With PBE, we obtain for the TiN/AlN/GaN heterostructure under −2.4% strain with seven AlN monolayers and In in monolayer 2 of the channel (remark: planes in order from the GaN) a sheet density of 14.4 10¹²/cm², a mean barrier height of 1.94 eV, a least buckling of a nitride plane of 0.61 Å, a depth of the electron gas of 3.82 Å and a subband splitting of 1.03 eV.

With PBEsol, we obtain for NbN-gated AlN/GaN (strain +0%, 6 ML barrier, In in atomic layer 4 of the channel) (remark: planes in order from the GaN) a sheet density of 16.3 10¹²/cm², a least buckling of a nitride plane of 0.56 Å, a depth of the electron gas of 7.71 Å and a subband splitting of 0.997 eV.